Calculated properties

compound	symmetry	case	theory	result	expt.
Ta2O5	Cmmm	+2.4% biaxial strain in the (010) plane, other dimensions held	WC	calculated electronic band gap 1.77 eV	unstrained Ta2O5 (phase not stated): band gap 4.2 eV (300 K)
LaZr3N4	Pm-3m	-	DFT (LDA)	calculated electronic band gap 0.00 eV	-
Cs2Cu2Cl2IBr	Amm2	-	optPBE-vdW	volume 32.8 Å3/atom	-
Ca3Zn	P-6m2	-	r2SCAN+D3(BJ)	density of states within about 0.2 eV of the Fermi energy 1.056 states/eV per atom	-
GeC	R-3m	-	DFT-HSE06	calculated electronic band gap 1.21 eV	-
MgCdZn3O5	R3m	-	DFT-HSE06	calculated lowest direct bandgap 2.026 eV	-
LaAl2Ge2	P-3m1	-	rev-vdW-DF2	lowest Γ-point phonon frequency excluding acoustic modes (imaginary reported as negative) 93.39 1/cm	-
InGa3NP2As	Pmm2	+1.5% biaxial strain in the (001) plane	DFT-r2SCAN	volume 19.8 Å3/atom	-